Computed values

An O atom (bonded to 3 Ga; to 4 Ga without the defect; 1.68 Å from the defect) at an O vacancy (charge +2; the missing O was bonded to 3 Ga; nearest metals Ga at 1.9 Å, Ga at 2.2 Å, Ga at 2.6 Å, In at 2.8 Å and Ga at 3.1 Å) in amorphous In-Ga oxide (In:Ga = 1:2) was studied in LAK on r2SCAN geometries (remark: such values missed their lab check; a learned potential made the glass; includes a lasting rearrangement of the glass), where its quadrupole coupling C_Q of ¹⁷O equals 5.61 MHz.

Within DFT-r2SCAN, an O atom (bonded to 2 In and 2 Zn; 2.91 Å from the defect) at interstitial H (charge -1; as a hydroxyl; nearest metals Zn at 2.2 Å, Zn at 2.2 Å, Zn at 2.6 Å, In at 2.7 Å and In at 2.9 Å) in amorphous In-Zn oxide (In:Zn = 1:2) (remark: such values missed their lab check; a learned potential made the glass; it may ionize in a larger cell; metals trap two of the electrons, and in HSE06 such forms are almost never as stable as charge +1) is found to have a quadrupole coupling C_Q of ¹⁷O of -1.80 MHz and a field-gradient asymmetry η of 0.15.

An O atom (bonded to 2 Ga and 1 Zn; 2.65 Å from the defect) at an O vacancy holding two H (charge +2; as one H on metal and a hydroxyl; the missing O was bonded to 2 Ga and 1 Zn; nearest metals Ga at 1.8 Å, Ga at 2.1 Å, Zn at 2.5 Å, Ga at 2.9 Å and Ga at 3.1 Å) in Ga-Zn-O in the amorphous phase (Ga:Zn at. ratio 5:1) was studied in DFT-r2SCAN (remark: such values missed their lab check; a learned potential made the glass), where its quadrupole coupling C_Q of ¹⁷O equals 4.90 MHz and its field-gradient asymmetry η equals 0.56.

An O atom (bonded to 1 Ga and 2 Zn; 3.13 Å from the defect) at interstitial H (charge -1; as a hydroxyl; nearest metals Zn at 2.4 Å, Ga at 2.4 Å, Ga at 2.4 Å, Zn at 2.5 Å and Ga at 2.6 Å) in Ga-Zn-O in the amorphous phase (Ga:Zn at. ratio 2:1) was studied in DFT-r2SCAN (remark: such values missed their lab check; a learned potential made the glass; metals trap two of the electrons; includes a lasting rearrangement of the glass), where its quadrupole coupling C_Q of ¹⁷O equals 3.48 MHz and its field-gradient asymmetry η equals 0.51.

An O atom (bonded to 3 In; 2.63 Å from the defect) at an O vacancy holding one H (charge -1; as H on metal; the missing O was bonded to 1 In and 2 Ga; nearest metals Ga at 1.6 Å, In at 1.7 Å, Ga at 2.1 Å, In at 3.5 Å and In at 3.6 Å) in amorphous oxide with a metal composition of In:Ga:Zn = 4:1:1 was studied in LAK on r2SCAN geometries (remark: such values missed their lab check; a learned potential made the glass; it may ionize in a larger cell; metals trap two of the electrons, and in HSE06 such forms are almost never as stable as charge +1), where its quadrupole coupling C_Q of ¹⁷O equals 4.50 MHz.

Within DFT-r2SCAN, an O atom (bonded to 1 Ga and 3 Zn; to 1 Ga and 2 Zn without the defect; 2.59 Å from the defect) at an O vacancy holding two H (charge +2; as one H on metal and a hydroxyl; the missing O was bonded to 1 Ga and 3 Zn; nearest metals Ga at 1.7 Å, Zn at 2.1 Å, Zn at 2.1 Å, Zn at 2.3 Å and Zn at 3.4 Å) in Ga-Zn-O in the amorphous phase (Ga:Zn at. ratio 1:5) (remark: such values missed their lab check; a learned potential made the glass) is found to have a quadrupole coupling C_Q of ¹⁷O of -1.44 MHz and a field-gradient asymmetry η of 0.54.

Within r2SCAN with semicore states, an O atom (bonded to 3 In at 2.09 to 2.14 Å) in amorphous In-Ga oxide (In:Ga = 2:1) (defect-free, quenched sample 7) (remark: such values missed their lab check; a learned potential made the glass) is found to have a quadrupole coupling C_Q of ¹⁷O of 3.87 MHz.

An O atom (bonded to 1 In, 1 Ga and 1 Zn; 3.48 Å from the defect) at an O vacancy holding one H (charge -1; as H on metal; the missing O was bonded to 3 Ga; nearest metals Ga at 1.6 Å, Ga at 1.7 Å, Ga at 2.1 Å, Ga at 3.4 Å and Ga at 3.5 Å) in amorphous oxide with a metal composition of In:Ga:Zn = 1:4:1 was studied in DFT-r2SCAN (remark: such values missed their lab check; a learned potential made the glass; metals trap two of the electrons, and in HSE06 such forms are almost never as stable as charge +1), where its quadrupole coupling C_Q of ¹⁷O equals 5.35 MHz and its field-gradient asymmetry η equals 0.38.